| crystal | case | functional | remark | result |
|---|---|---|---|---|
| amorphous gallium-zinc oxide (5:1 Ga:Zn) | O atom (bonded to 3 Ga and 1 Zn; to 2 Ga and 1 Zn without the defect; 2.44 Å from the defect) at interstitial H (charge -1; as H on metal; nearest metals Ga at 1.6 Å, Ga at 2.3 Å, Ga at 2.6 Å, Ga at 3.0 Å and Ga at 3.2 Å) | r²SCAN | such values missed their lab check; a learned potential made the glass; usually not the lowest form at this charge | C_Q(¹⁷O) 3.43 MHz; EFG asymmetry parameter η 0.51 |
| amorphous gallium-zinc oxide (1:1 Ga:Zn) | O atom (bonded to 2 Ga and 1 Zn; 3.30 Å from the defect) at an O vacancy with one H 2.4 Å away (charge -1; as H on metal; the missing O was bonded to 1 Ga and 2 Zn; the metals nearest to the vacant site are Ga at 1.4 Å, Zn at 1.6 Å, Zn at 1.7 Å, Ga at 3.3 Å and Ga at 3.4 Å) | r²SCAN | such values missed their lab check; a learned potential made the glass; metals trap two of the electrons; the sign means little, as η is near 1 | C_Q(¹⁷O) 3.83 MHz; EFG asymmetry parameter η 0.90 |
| amorphous indium-zinc oxide (2:1 In:Zn) | O atom (bonded to 2 In and 2 Zn at 2.05 to 2.15 Å), defect-free, melt-quenched sample 4 | HSE06 on r²SCAN geometries | such values missed their lab check; a learned potential made the glass | C_Q(¹⁷O) -1.83 MHz |
| amorphous gallium-zinc oxide (2:1 Ga:Zn) | O atom (bonded to 3 Ga and 1 Zn; to 2 Ga and 1 Zn without the defect; 3.30 Å from the defect) at interstitial H (charge -1; as H on metal; nearest metals Zn at 1.6 Å, Ga at 1.9 Å, Ga at 2.9 Å, Ga at 2.9 Å and Ga at 3.0 Å) | HSE06 on r²SCAN geometries | such values missed their lab check; a learned potential made the glass; usually not the lowest form at this charge | C_Q(¹⁷O) -4.18 MHz |
| amorphous indium-zinc oxide (1:5 In:Zn) | O atom (bonded to 4 Zn; 2.91 Å from the defect) at an O vacancy holding two H (charge +2; as one H on metal and a hydroxyl; the missing O was bonded to 2 In and 2 Zn; nearest metals Zn at 1.8 Å, In at 2.4 Å, In at 2.4 Å, Zn at 2.8 Å and Zn at 3.6 Å) | LAK on r²SCAN geometries | such values missed their lab check; a learned potential made the glass | C_Q(¹⁷O) -1.74 MHz |
| amorphous gallium-zinc oxide (1:5 Ga:Zn) | O atom (bonded to 4 Zn; 3.09 Å from the defect) at interstitial H (charge -1; as a hydroxyl; nearest metals Zn at 2.2 Å, Zn at 2.4 Å, Zn at 2.4 Å, Zn at 2.4 Å and Zn at 2.8 Å) | r²SCAN | such values missed their lab check; a learned potential made the glass; it may ionize in a larger cell; metals trap two of the electrons, and in HSE06 such forms are almost never as stable as charge +1; includes a lasting rearrangement of the glass | C_Q(¹⁷O) 1.02 MHz; EFG asymmetry parameter η 0.64 |
| amorphous indium-gallium oxide (3:1 In:Ga) | O atom (bonded to 3 In and 1 Ga; 3.42 Å from the defect) at an O vacancy (charge +2; the missing O was bonded to 3 In; nearest metals In at 2.2 Å, In at 2.3 Å, In at 2.4 Å, Ga at 3.6 Å and Ga at 3.8 Å) | HSE06 on r²SCAN geometries | such values missed their lab check; a learned potential made the glass; includes a lasting rearrangement of the glass | C_Q(¹⁷O) -2.47 MHz |
| amorphous indium-gallium oxide (1:1 In:Ga) | O atom (bonded to 3 In and 1 Ga at 1.90 to 2.29 Å), defect-free, melt-quenched sample 7 | HSE06 on r²SCAN geometries | such values missed their lab check; a learned potential made the glass | C_Q(¹⁷O) 2.12 MHz |
| amorphous indium-zinc oxide (1:3 In:Zn) | O atom (bonded to 1 In and 3 Zn; to 1 In and 4 Zn without the defect; 2.77 Å from the defect) at an O vacancy holding one H (charge -1; as H on metal; the missing O was bonded to 1 In and 3 Zn; nearest metals In at 1.7 Å, Zn at 1.9 Å, Zn at 2.0 Å, Zn at 2.2 Å and Zn at 3.1 Å) | LAK on r²SCAN geometries | such values missed their lab check; a learned potential made the glass; it may ionize in a larger cell; metals trap two of the electrons, and in HSE06 such forms are almost never as stable as charge +1 | C_Q(¹⁷O) 2.54 MHz |
| amorphous In-Ga oxide (In:Ga = 1:5) | O atom (bonded to 3 Ga; 3.50 Å from the defect) at interstitial H (charge -1; as a hydroxyl; nearest metals In at 2.5 Å, Ga at 2.6 Å, Ga at 2.6 Å, In at 3.0 Å and Ga at 3.2 Å) | LAK on r²SCAN geometries | such values missed their lab check; a learned potential made the glass; metals trap two of the electrons, and in HSE06 such forms are almost never as stable as charge +1 | C_Q(¹⁷O) 4.68 MHz |
| amorphous oxide with a metal composition of In:Ga:Zn = 1:4:1 | O atom (bonded to 1 In, 1 Ga and 1 Zn; 3.09 Å from the defect) at an O vacancy holding one H (charge +1; as H on metal; the missing O was bonded to 2 Ga and 1 Zn; nearest metals Zn at 1.6 Å, Ga at 1.7 Å, Ga at 3.1 Å, Ga at 3.1 Å and Ga at 3.3 Å) | HSE06 on r²SCAN geometries | such values missed their lab check; a learned potential made the glass | C_Q(¹⁷O) 4.99 MHz |
| amorphous oxide with a metal composition of In:Ga:Zn = 1:3:6 | O atom (bonded to 1 Ga and 3 Zn; 3.96 Å from the defect) at an O vacancy holding one H (charge +1; as H on metal; the missing O was bonded to 1 Ga and 3 Zn; nearest metals Ga at 1.7 Å, Zn at 2.0 Å, Zn at 2.1 Å, Zn at 2.6 Å and Zn at 3.4 Å) | HSE06 on r²SCAN geometries | such values missed their lab check; a learned potential made the glass; the sign means little, as η is near 1 | C_Q(¹⁷O) -2.84 MHz |